optB86b-vdW on r²SCAN geometries run on cubic NiSi2 [Fm-3m, no. 225], Ag impurity, rich limits set by the pure elements or spontaneous vacancies, ignoring other compounds (remark: the same calculation in r2SCAN missed its lab check; this route is in doubt) finished: equilibrium activation energy Q for diffusion via Ni vacancies in the Ni-rich limit, measured from its lowest-energy site = 8.02 eV, activation energy for Si-vacancy-mediated diffusion at equilibrium under Ni-rich conditions, referenced to the most stable site = 1.45 eV, activation energy for Ni-vacancy-mediated diffusion at equilibrium under Si-rich conditions, referenced to the most stable site = 5.57 eV, equilibrium activation energy Q for diffusion via Si vacancies in the Si-rich limit, measured from its lowest-energy site = 1.94 eV